[transition-state theory on HSE06-D3(BJ)//r²SCAN+rVV10 (no better than guessing on published processes)] adsorbate-free Si(100) with dimers buckled in a p(2×2) pattern relative to a-Al2O3 (OH coverage 7.2 nm⁻²), initial uptake of SiHCl3 with no inhibitor, p_precursor = 10 Pa (remark: r2SCAN+rVV10 missed its lab check on sticking probabilities; first steps on ideal surfaces, not a film's selectivity; one patch of a glass that a learned potential made; the slab has a lower form; this approach missed its lab check on selectivity): log10 of the ratio of the uptake rate on bare Si to that on Al2O3 at 400 °C = -1.5, log10 of the ratio of the uptake rate on bare Si to that on Al2O3 at 500 °C = -1.7, log10 of the ratio of the uptake rate on bare Si to that on Al2O3 at 600 °C = -2.0